Simulation summary

Within DFT (PBEsol), the band of the rock of CH3 bonded to N (mixed with the antisymmetric N-C stretch of CH3 bonded to N; the 4th highest in wavenumber of 4 such; one mode per cell) at the reacting site before the step NMe2* → NMe* + CH3* (earlier: NMe2 is adsorbed alone) on bare (110)-oriented Mo (lateral cell size 1.1 nm²) (remark: not checked against measurements) is found to have a per-cell infrared absorption intensity for light polarized normal to the surface of 0.0 km/mol.

the aqueous oxidation of the Si-Ge bond of SiH2-Ge on an edge of a ten-atom cage cut from silicon and capped with H, as on a (100) face, with Si elsewhere (a cluster model of SiGe) by H2O2 (stepwise oxidative pathway, 1 M etchant, 3 added explicit waters) was studied in PBE0-D3(BJ)/SMD//B3LYP-D4 (remark: this method missed its lab check; in ωB97M-V/SMD it lies below a neighboring minimum, so is no barrier from that side), where its Gibbs free energy of the first transition state (Si-O bond formation and 2 H transfers) relative to the separated reactants at 25 °C equals 88.9 kJ/mol.

Within r2SCAN ΔSCF, N on the O site paired with Si on the Y site in cubic Y2O3 in Ia-3, cubic (charge 0, on the Y site with 6 O at 2.25 to 2.33 Å, atom: Si with 3 O at 1.72 to 1.73 Å and 1 N at 1.74 Å, part of the defect) (remark: such values missed their lab check; the frozen core may make Si's shifts 10 to 20% too large) is found to have a ΔEB(Si 2p) relative to Si_Y (q = +1) of -0.99 eV, an initial-state contribution to the Si 2p core-level shift relative to substitutional Si on the Y site in charge state +1 of -0.73 eV and a final-state component of the Si 2p CLS (vs. Si_Y with q = +1) of -0.26 eV.

A Ga atom (bonded to 4 O; 3.56 Å from the defect) at interstitial H (charge +1; as a hydroxyl; nearest metals Zn at 2.3 Å, In at 2.6 Å, Ga at 2.8 Å, Zn at 2.9 Å and Ga at 2.9 Å) in amorphous indium gallium zinc oxide with an atomic ratio of In:Ga:Zn = 1:3:2 was studied in r2SCAN meta-GGA (remark: not checked against measurements; a learned potential made the glass; includes a lasting rearrangement of the glass; without the cell's charged background, about 0.2 eV higher per unit of positive charge; with the core hole its sign may differ), where its initial-state Ga 1s core-level binding energy shift relative to the Ga average in the defect-free film equals -0.23 eV and its initial-state chemical shift of the Ga 1s XPS binding energy from the same atom's defect-free value equals -0.14 eV.

*AlH2Cl → *AlHCl + *H on Ni2Al3(10-11) (Al-terminated) was studied in harmonic transition-state theory on rev-vdW-DF2 (remark: this method missed its lab check on barriers), where its log10(kf/s⁻¹) at 200 °C equals 8.6, its log10(kf/s⁻¹) at 300 °C equals 9.4, its log10(kf/s⁻¹) at 400 °C equals 10.0, its log10 kb (s⁻¹ per site, unit coverages) at 300 °C equals 8.9 and its log10 of the reaction probability per incident gas molecule at 300 °C equals 0.0.

The band of the bend of OH bonded to Si (mixed with the Si-O stretch of OH bonded to Si; bend of OH bonded to Hf and Si; the higher in wavenumber of 2 such; one mode per cell) at the reacting site after the step Hf-O-H* + AlMe3 → Hf-O-AlMe2* + CH4 (earlier: HfCl4 binds at O-H and loses Cl as HCl, then H2O replaces the grafted group's Cl with OH, releasing HCl (three times)) on low-cristobalite SiO2(101) (single-silanol coverage: 4.9 nm⁻²) (lateral cell size 1.6 nm²) was studied in r2SCAN+rVV10 (remark: such values missed their lab check in r2SCAN+rVV10; the product may have lower forms), where its harmonic frequency equals 1015 1/cm.

A surface Rh atom (bonded to 9 Rh, and to C of the adsorbate; 0.1 Å above the adsorbate-free surface's top heavy atom; one of 3 alike) beside the adsorbed product of the step NMe2* → NMe* + CH3* (earlier: NMe2 is adsorbed alone) on adsorbate-free Rh (111) facet (surface coverage 1.01 nm⁻²) was studied in r2SCAN ΔSCF on r2SCAN+rVV10 geometries (remark: its lab check passed, but had no case like this; the product may have lower forms), where its Rh 3d5/2 core-level binding energy (CLBE, Fermi-level reference, aligned to one measured peak) equals 306.96 eV, its Rh 3d5/2 CLS relative to the substrate component equals -0.25 eV, its Rh 3d5/2 XPS shift due to initial-state effects, measured from the substrate's own peak equals -0.32 eV and its core-hole screening contribution to the Rh 3d5/2 BE shift relative to the substrate signal equals 0.07 eV.

An Au interstitial defect in trigonal Te was studied in HSE06 + a hydrogenic model with r2SCAN's band mass (remark: an unsure finite-size correction; a lower state may be missing; spin-orbit coupling matters here, and is left out; less sure for a partly filled d or f shell; this method missed its lab check), where its trap level Et − Ev (+1/0) equals 0.61 eV and its trap depth Ec − Et (+1/0) equals 0.00 eV.

An O atom (bonded to 1 Ga and 3 Zn; 2.44 Å from the defect) at an O vacancy (charge +2; the missing O was bonded to 5 Zn; nearest metals Zn at 2.3 Å, Zn at 2.3 Å, Zn at 2.4 Å, Zn at 2.6 Å and Zn at 2.7 Å) in amorphous Ga-Zn oxide (Ga:Zn = 1:5) was studied in r2SCAN meta-GGA (remark: such values missed their lab check; a learned potential made the glass; includes a lasting rearrangement of the glass), where its ¹⁷O quadrupole coupling constant (C_Q) equals -3.55 MHz and its electric field gradient asymmetry parameter equals 0.52.

Within DD-r2SCAN, Sn on the Hf site paired with Ta on the Hf site in monoclinic HfO2 (overall spin moment 0 μB when the defect charge is -1, 1 μB when it is -2, metastable arrangement when it is -1) (remark: the host also self-traps holes; such values missed their lab check) is found to have an emission linewidth at 0 K for hole capture by the -2 charge state of 0.53 eV.

Al on Zn's site next to a vacancy of Zn in InGaZnO4 in P2/m (with its cations ordered, net spin 1 μB at charge 0 and 0 μB at charge -1) was studied in HSE06 hybrid DFT (remark: one charge is never the lowest (negative U); such energies were too low in their lab check), where its vertical emission energy for radiative electron capture at charge state 0 equals 0.77 eV, its vertical optical ionization energy, electron to the conduction band, initial charge state -1 equals 3.01 eV and its optical ionization energy (vertical) for hole detrapping from charge 0 equals 2.25 eV.

an isolated Ag adatom at the B-type step (triangular microfacet) on Pt(111) was studied in RPBE (remark: the same calculation in r2SCAN+rVV10 missed its lab check on barriers; the program warned about an electronic state), where its hop barrier on the terrace at the top of the step equals 0.089 eV, its diffusion barrier for hopping along the lower step edge equals 0.229 eV, its step-edge crossing barrier for a downward hop, referenced to the adatom at the upper edge equals 0.254 eV and its ES barrier for descent by hopping, E_saddle(step) − E_saddle(terrace) equals 0.149 eV.

hexagonal GaN (P63mc) in which Sc substitutes for 1.39% of the Ga (dopant concentration 6.1×10²⁰ cm⁻³) (neutral dopants arranged periodically, fixed undoped r2SCAN cell, without spin-orbit interaction) was studied in TASK on r2SCAN geometries (remark: not checked against measurements), where its mean energy of the Sc d level in the conduction band relative to the VBM equals 5.41 eV, its lower edge of the resonant Sc d level in the CB with respect to the VBM equals 5.18 eV, its top of the Sc d states in the conduction band, measured from the valence band maximum equals 6.01 eV, its filling factor of the Sc d level inside the conduction band (CB) equals 0.0 % and its degree of localisation on Sc of the Sc d level in the conduction band equals 51 %.

Within RPBE//r2SCAN+rVV10, the reaction HBr(g) → HBr(surface, split or whole) on SnO2(110) (rutile, initially clean) + 3.1 HBr(ads) per nm² (lateral cell area of 1.29 nm²) (remark: not checked against measurements; sensitive to the slab's thickness) is found to have an integral reaction energy at this coverage, averaged from zero coverage of -1.47 eV and a mean reaction energy between 2.3 nm⁻² and this coverage of -1.02 eV.

Within r2SCAN+rVV10, single-layer SnS-type Si2STe with upper Si/S and lower Si/Te atoms (off-centring reoriented along the zigzag axis, fixed polar-form cell) (remark: not checked against measurements; the gap closes away from the polar form, so it's sensitive to the k-mesh) is found to have a relative energy E_rel with the polar configuration as reference of 603.29 meV per 4-atom cell.

Within r2SCAN+rVV10//rev-vdW-DF2, Hf(CH2)(CH3)Cp2 adsorbed on Si-terminated HfSi(210) (axes b < c < a) (remark: the same calculation in rev-vdW-DF2 missed its lab check) is found to have an E_f [reference phases: Hf(s), CH4(g), H2(g)] of 10.67 eV.